We ran r²SCAN+rVV10 on K2EuMgSb2 in Pmc21, orthorhombic and found that its Mg quadrupolar coupling magnitude is 3.45 MHz and its maximum magnesium nuclear quadrupole resonance (NQR) frequency is 0.940 MHz.
We ran r2SCAN on InGa2CrSe6 in C2/c, monoclinic and found that its Ga quadrupolar coupling magnitude is 13.5 MHz, its maximum gallium nuclear quadrupole resonance (NQR) frequency is 7.55 MHz, its Vzz(Cr) is -0.71 ×10²¹ V/m², its EFG asymmetry parameter η at the Cr site is 0.17, its Cr quadrupolar coupling magnitude is 2.59 MHz and its maximum chromium nuclear quadrupole resonance (NQR) frequency is 1.30 MHz.
We ran r²SCAN+rVV10 on RbErBeSe3 in Cmcm, orthorhombic and found that its Be quadrupolar coupling magnitude is 0.460 MHz and its maximum beryllium nuclear quadrupole resonance (NQR) frequency is 0.239 MHz.
We ran r2SCAN on SrAlSi5O2N7 in P1, triclinic and found that its Al quadrupolar coupling magnitude is 2.64 MHz and its maximum aluminum nuclear quadrupole resonance (NQR) frequency is 0.767 MHz.
We ran r2SCAN on SrLaPd2As2 in P-3m1, trigonal and found that its La quadrupolar coupling magnitude is 4.78 MHz, its maximum lanthanum nuclear quadrupole resonance (NQR) frequency is 1.02 MHz, its Vzz(As) is -10.2 ×10²¹ V/m², its EFG asymmetry parameter η at the As site is 0.00, its As quadrupolar coupling magnitude is 76.5 MHz and its maximum arsenic nuclear quadrupole resonance (NQR) frequency is 38.2 MHz.
When Ta3CuAl2C in Fd-3m, cubic is calculated with r2SCAN, the Cu quadrupolar coupling magnitude is 10.3 MHz, the maximum copper nuclear quadrupole resonance (NQR) frequency is 5.14 MHz, the Vzz(Al) is 0.04 ×10²¹ V/m², the EFG asymmetry parameter η at the Al site is 0.00, the Al quadrupolar coupling magnitude is 0.147 MHz and the maximum aluminum nuclear quadrupole resonance (NQR) frequency is 0.044 MHz.
When BaSr2Al4 in Immm, orthorhombic is calculated with r2SCAN, the Sr quadrupolar coupling magnitude is 8.65 MHz and the maximum strontium nuclear quadrupole resonance (NQR) frequency is 1.43 MHz.
When Ni2Pd5Al in Pbam is calculated with r2SCAN, the Al quadrupolar coupling magnitude is 4.92 MHz and the maximum aluminum nuclear quadrupole resonance (NQR) frequency is 1.38 MHz.
We ran r²SCAN+rVV10 on Cs2MnSnS4 in Fddd and found that its S quadrupolar coupling magnitude is 20.9 MHz and its maximum sulfur nuclear quadrupole resonance (NQR) frequency is 10.7 MHz.
When Ni2(O3)(SO4) in Pmn21 is calculated with r²SCAN+U, the S quadrupolar coupling magnitude is 5.25 MHz and the maximum sulfur nuclear quadrupole resonance (NQR) frequency is 2.76 MHz.
When Y2ScMgO in P4/mmm, tetragonal is calculated with r2SCAN, the O quadrupolar coupling magnitude is 0.330 MHz and the maximum oxygen nuclear quadrupole resonance (NQR) frequency is 0.099 MHz.
We ran r2SCAN on Sr2Au6InAl in C2/m, monoclinic and found that its In quadrupolar coupling magnitude is 157 MHz, its maximum indium nuclear quadrupole resonance (NQR) frequency is 24.9 MHz, its Vzz(Al) is -1.96 ×10²¹ V/m², its EFG asymmetry parameter η at the Al site is 0.68, its Al quadrupolar coupling magnitude is 6.94 MHz and its maximum aluminum nuclear quadrupole resonance (NQR) frequency is 1.94 MHz.
We ran r2SCAN on alpha-NiS and found that its S quadrupolar coupling magnitude is 5.05 MHz and its maximum sulfur nuclear quadrupole resonance (NQR) frequency is 2.52 MHz.
We ran r2SCAN on NbW5Mo2 in I4/mmm, tetragonal and found that its Mo quadrupolar coupling magnitude is 1.10 MHz and its maximum molybdenum nuclear quadrupole resonance (NQR) frequency is 0.327 MHz.
When Cs4Mn3SnBr12 in Im-3m is calculated with r²SCAN+U+rVV10, the Mn quadrupolar coupling magnitude is 17.7 MHz, the maximum manganese nuclear quadrupole resonance (NQR) frequency is 5.31 MHz and the Vzz(Sn) is 0.00 ×10²¹ V/m².
We ran r²SCAN+rVV10 on CsNaZn2Br6 in C2/c, monoclinic and found that its Na quadrupolar coupling magnitude is 1.07 MHz, its maximum sodium nuclear quadrupole resonance (NQR) frequency is 0.567 MHz, its Vzz(Zn) is -6.44 ×10²¹ V/m², its EFG asymmetry parameter η at the Zn site is 0.72, its Zn quadrupolar coupling magnitude is 19.0 MHz and its maximum zinc nuclear quadrupole resonance (NQR) frequency is 5.27 MHz.
We ran r2SCAN on Nb4NiInC2 in P-6m2, hexagonal and found that its In quadrupolar coupling magnitude is 379 MHz, its maximum indium nuclear quadrupole resonance (NQR) frequency is 63.1 MHz and its Vzz(C) is 0.01 ×10²¹ V/m².
We ran r2SCAN on CaGeSeO6 in P-31c and found that its Ge quadrupolar coupling magnitude is 9.80 MHz, its maximum germanium nuclear quadrupole resonance (NQR) frequency is 1.63 MHz, its Vzz(Se) is 1.00 ×10²¹ V/m², its EFG asymmetry parameter η at the Se site is 0.00, its Vzz(O) is 13.8 ×10²¹ V/m² and its EFG asymmetry parameter η at the O site is 0.71.
When Sr2NiIr3Si4 in P-4m2, tetragonal is calculated with r2SCAN, the Ni quadrupolar coupling magnitude is 4.58 MHz and the maximum nickel nuclear quadrupole resonance (NQR) frequency is 2.29 MHz.
When Ca3Co4Sn13 in Pm-3n is calculated with r2SCAN, the Co quadrupolar coupling magnitude is 16.4 MHz and the maximum cobalt nuclear quadrupole resonance (NQR) frequency is 3.51 MHz.
We ran r2SCAN on Ca2Pt4InSi3 in P-4m2, tetragonal and found that its In quadrupolar coupling magnitude is 135 MHz and its maximum indium nuclear quadrupole resonance (NQR) frequency is 22.5 MHz.
When CuC10N2H8Cl4 in P-1, triclinic is calculated with r²SCAN+rVV10, the Cu quadrupolar coupling magnitude is 52.5 MHz and the maximum copper nuclear quadrupole resonance (NQR) frequency is 26.3 MHz.
We ran r²SCAN+U on CrZrSbO6 in P42nm and found that its Zr quadrupolar coupling magnitude is 30.9 MHz, its maximum zirconium nuclear quadrupole resonance (NQR) frequency is 8.89 MHz, its Vzz(Sb) is -4.63 ×10²¹ V/m², its EFG asymmetry parameter η at the Sb site is 0.08, its Sb quadrupolar coupling magnitude is 60.8 MHz and its maximum antimony nuclear quadrupole resonance (NQR) frequency is 18.2 MHz.
When NiGaAm3S7 in P63, hexagonal is calculated with r2SCAN, the Ga quadrupolar coupling magnitude is 4.23 MHz and the maximum gallium nuclear quadrupole resonance (NQR) frequency is 2.12 MHz.